DFT results

Calculations on Ta2TiNi3Al18 in C2 with r²SCAN+rVV10 (remark: doubtful: it includes the strain energy of another functional's geometry) yield a ΔE_mix vs. C2 TiNiAl6 and C2 TaNiAl6 of 1.178 meV/atom.

Calculations on TaTi2Ni3Al18 in #5 with TM (remark: doubtful: it includes the strain energy of another functional's geometry) yield a ΔE_mix vs. C2 TiNiAl6 and C2 TaNiAl6 of 0.616 meV/atom.